Simulation summary

DFT (PBE) predicts that C15 Ni2La has a magnetic moment per atom of 0.0 μ_B/atom.
DFT-LDA gives Pb2Tl2Te3 (space group I-4) a magnetic moment per atom of 0.0 μ_B/atom.
DFT (r2SCAN) gives Fe2Ce5B6 (space group R-3m) a magnetic moment per atom of 0.1 μ_B/atom.
r2SCAN+U gives Au2MnF8 (space group P21/c) a magnetic moment per atom of 0.0 μ_B/atom.
DFT (r2SCAN) gives bismuth metasilicate (Bi2SiO5) (space group P-1) a magnetic moment per atom of 0.0 μ_B/atom.
r2SCAN+U gives FeLaSrO4 (space group P4/nmm) a magnetic moment per atom of 0.0 μ_B/atom.
r2SCAN+rVV10 predicts that Mg4P2Te (space group R-3m) has a magnetic moment per atom of 0.0 μ_B/atom.
DFT (PBEsol) gives FeCrCsP2 (space group I-4m2) (remark: the magnetic order is undecided) a magnetic moment per atom of 0.0 μ_B/atom.